Computed values

compound, system, functional, remark, binding energy (positive if bound) relative to a free H atom (charge +6 before and after) [eV]
substitutional carbon on the oxygen site with additional hydrogen in the vicinity of the amorphous Al2O3/bixbyite In2O3(001) interface, "a-Al2O3 side of interface 1, d = 0.4 Å", HISS, one site in one model; the defect moves or rebonds away from this site; the passivant doesn't stay bonded at the defect; includes a wider rearrangement of the stack; an unsure charge correction; its depth differs with its charge; not checked against measurements, 3.59